Simulation summary

formula, case, functional, internuclear separation R(N–S) [Å]
gaseous NS⁺, "singlet, cation of: nitrogen monosulfide", ωB97X-D3(BJ), 1.418